At the r2SCAN+rVV10 level, BiPbTl3 (I4mm) shows a magnetization M of 0.00 μB per atom.